1. Al2O3 bulk (space group R-3c), etch reaction 1/2 Al2O3(s) + 3 HCl(g) + 2 CO(g) → AlCl3(CO)2(g) + 1.5 H2O(g): rev-vdW-DF2//r²SCAN+rVV10 (remark: only r2SCAN+rVV10 has a lab check's verdict; the last uptake includes an O atom's return to its site) overall reaction energy per atom removed 0.51 eV
2. amorphous HfO2 on an amorphous Al2O3 substrate, Hf atom (bonded to 7 O at 2.04 to 2.61 Å; 3.4 Å into the amorphous HfO2 from the interface) in a stack: r²SCAN ΔSCF on HSE06 geometries (remark: atoms' shifts narrowly missed their lab check; one small model of the interface; the frozen core made Hf's shifts 21% too large in test molecules) core-level Hf 4f binding-energy shift (relative to the mean line inside the amorphous HfO2) 0.27 eV
3. vacant O site in amorphous In–Ga–Zn oxide (In:Ga:Zn = 3:1:2), avg. over sites: HSE06 (remark: a learned potential made the glass; probably too shallow; leaves out levels buried in the valence band, so may be too shallow; some of its traps are shallow in r2SCAN, and may ionise in a larger cell) filled Kohn-Sham defect level relative to the conduction band minimum (charge 0) -0.99 eV
4. Mg at the Σ13 (510) symmetric tilt grain boundary about [001] in bcc Mo, substitutional at a Mo site 3.5 Å from the GB plane, one solute per 0.76 nm²: r²SCAN (remark: this method missed its lab check) segregation energy from a substitutional site in bulk Mo (negative if bound) 0.06 eV
5. Mn_4 on clean AlN(10-10), putative global minimum, unreacted with the surface: HSE06+D3(BJ)//r²SCAN+rVV10 (remark: the same calculation in r2SCAN+rVV10 missed its lab check; its magnetic state differs between methods; the flat form isn't level) binding energy per atom against isolated adatoms (positive if bound) 0.25 eV, binding energy per atom against free atoms (positive if bound) 2.33 eV, energy to split into adsorbed clusters of 2 and 2 atoms 0.24 eV
6. transition state of the gas-phase ligand exchange Rh(acac)(cod) + BH3 → RhH(cod) + BH2OC(CH3)(CHC(CH3)(O)), singlet path, step 2 of 2; acac: acetylacetonate, cod: 1,5-cyclooctadiene: ωB97X-D3(BJ) B-O distance (bond that the reaction forms) 1.48 Å, B-O Mayer bond order (bond that the reaction forms) 0.85
7. a-InGaZnO (In:Ga:Zn = 1:1:4), Zn atom (bonded to 4 O; 2.55 Å from the defect) at interstitial H (charge +1; as a hydroxyl; nearest metals Zn at 2.3 Å, Ga at 2.5 Å, Zn at 2.5 Å, In at 2.6 Å and Zn at 2.9 Å): LAK on r²SCAN geometries (remark: such values missed their lab check; a learned potential made the glass; includes a lasting rearrangement of the glass) quadrupole coupling C_Q of ⁶⁷Zn 23.3 MHz
8. the reaction NH* → H* + N* on Si/Ti-terminated Ti5Si3(0001): r²SCAN+rVV10//rev-vdW-DF2 (remark: the same calculation in rev-vdW-DF2 missed its lab check; run without spin, with rev-vdW-DF2's change with spin added; the program warned about an electronic state) activation barrier from the adsorbed reactant 1.02 eV
9. In-Zn-O in the amorphous phase (In:Zn at. ratio 1:3), Zn atom (bonded to 4 O at 1.94 to 2.02 Å) (the 3rd highest in coupling of 3 such), quenched structure 4, no defects: HSE06 on r²SCAN geometries (remark: such values missed their lab check; a learned potential made the glass) quadrupole coupling C_Q of ⁶⁷Zn 14.6 MHz
10. Ge-doped rutile TiO2 (1 Ge replacing Ti in 8 formula units), film orientation: (101), in-plane lattice: clamped to RuO2, space group: P-1, axes: ideal rutile cell: GGA-PBEsol (remark: the same calculation in r2SCAN+rVV10 missed its lab check; r2SCAN+rVV10 missed a lab check of how strain shifts anatase's soft mode; undoped rutile TiO2 comes out much too soft) soft-mode frequency along a 78 cm-1, soft-mode frequency along b 78 cm-1, soft-mode frequency along c 103 cm-1, soft-mode share of the ionic permittivity along a 0.27, soft-mode share of the ionic permittivity along b 0.20, soft-mode share of the ionic permittivity along c 0.45
11. gas-phase reaction SnHBr3 → SnBr3 + H: a collision-limit estimate on ωB97M-V//PBE0-D3(BJ) (remark: not checked against measurements) log10 of an upper bound on the high-pressure rate constant in s⁻¹ (200 °C) -14.2, log10 of an upper bound on the high-pressure rate constant in s⁻¹ (300 °C) -8.8, log10 of an upper bound on the high-pressure rate constant in s⁻¹ (400 °C) -5.0
12. the gas-phase dissociative ionization e⁻ + Zr(CF3)(OMe)3 → Zr(CF3)(OMe)2⁺ (rearranged) + OCH3 + 2 e⁻: r²SCAN-D4//ωB97X-D3(BJ) (remark: not checked against measurements) thermochemical threshold energy at 0 K 9.91 eV